{"formula": "GeSb2O7", "sg": "C2/c", "xc": "DFT (r2SCAN)", "energy of formation [eV/atom]": -1.51}
{"formula": "orthorhombic P₂Si", "sg": "No. 62", "xc": "hybrid DFT (HSE06)", "energy of formation [eV/atom]": -0.17}
{"formula": "CaMgBiI", "sg": "P3m1", "case": "neutral I vacancy", "xc": "r2SCAN+rVV10", "change of the net moment by a vacancy [μB]": 1}
{"formula": "Cs₂F₆GaIn", "sg": "No. 225", "case": "(110) surface plane", "xc": "r2SCAN+rVV10", "surface energy [J/m2]": 0.35}
{"formula": "N₃ZnZr₄", "sg": "No. 194", "xc": "DFT (r2SCAN)", "bulk modulus [GPa]": 180}
{"formula": "Co₃SiTi₂", "sg": "No. 194", "xc": "DFT-PBEsol", "bulk modulus [GPa]": 222}
{"formula": "La₇Mo₈O₂₄", "sg": "No. 1", "xc": "r2SCAN+U", "bulk modulus [GPa]": 171}
{"formula": "Ir₃Nb₃Pt₂", "sg": "No. 86", "xc": "DFT (r2SCAN)", "energy of formation [eV/atom]": -0.63}